HfRhPb (space group No. 62), ε_[100] = +0.75%, uniaxial | MACE-MPA-0 (machine-learned potential) | volume: 20.8 Å³ per atom